## zinc-blende GaP, missing P atom complexed with substitutional Zn on the Ga site, charge 0, atom: P with 1 Zn at 2.29 Å and 3 Ga at 2.34 to 2.36 Å, 2.3 Å from the defect
PBEsol ΔSCF on r²SCAN geometries results
remark: such values missed their lab check, which had only other elements; one k-point can split like atoms by about 0.3 eV
P 2p core-level shift relative to the perfect crystal: -0.23 eV